| compound | symmetry | case | method | remark | energy per atom referenced to the P42/mnm structure [meV per atom] |
|---|---|---|---|---|---|
| bromellite (BeO) | - | - | PBEsol+D3(BJ) | - | -25.05 |
| NiBr2 (nickel bromide) | P-3m1 | relaxed from the octahedral 1T phase | PET-OMat-S (machine-learned potential) | doubtful: it includes the strain energy of another functional's geometry | -99.06 |
| rock salt ZnO | Fm-3m | - | rigid-ion Morse (force field) | - | -80.70 |
| face-centered cubic Ta | - | - | MS2 | doubtful: it includes the strain energy of another functional's geometry | 262.4 |
| VS2 (vanadium sulfide) | Pbcn | - | r2SCAN | doubtful: it includes the strain energy of another functional's geometry | -45.96 |